Q: What does DFT-r2SCAN give for orthorhombic Fe3B [Pnma]?
A: The ΔEf is -0.16 eV atom⁻¹.